Formula; Symmetry; Case; Functional; Remark; Calculated band gap [eV]; expt.
UCu5; F-43m, No. 216; -; HSE06; -; 0.00; band gap 0 eV (a metal, no gap)
B2AsBi; R3m, No. 160; uniaxial strain ε = -1% along [11-20]; HSE06; -; 0.69; -
In3AuAl2Sb6; Pmm2, No. 25; -; PBEsol; -; 0.00; -
Al4GeO4; Cmc2_1, No. 36; -; HSE06; -; 3.54; -
Hf3Nb4N7; C2/m; -; r2SCAN+SOC; -; 0.00; -
AuCl3; P2_1/c, No. 14; +2.25% isotropic strain within the (001) plane; GW (G0W0 from r2SCAN); -; 3.20; -
Ti5Ru3; P4/mmm, No. 123; -; HSE12s; -; 0.00; -
orpiment (As2S3); P2_1/c, No. 14; -; r2SCAN0; -; 3.61; band gap 2.5 eV (monoclinic)
ZrSe2; P63mc; -; LDA; doubtful: the gap is so narrow that the bands may be crossed or inverted; 0.11; ZrSe2 (P-3m1): optical gap 1.2 eV (nominal composition, actually Se-deficient, optical measurements)
UPt2Sn; P6_3/mmc, No. 194; +2.4% isotropic strain within the (0001) plane; PBEsol+SOC; doubtful; 0.00; unstrained UPt2Sn (ZrPt2Al type, P63/mmc): band gap 0 eV (a metal, no gap)
Ga2Se3; P6_1, No. 169; +1% isotropic strain within the (10-10) plane; B1WC; -; 1.86; unstrained Ga2Se3 (phase not stated): band gap 1.9 eV
Cs2PbTe2; Ibam, No. 72; -1.2% isotropic strain within the (001) plane; GW (G0W0 from r2SCAN); -; 2.61; -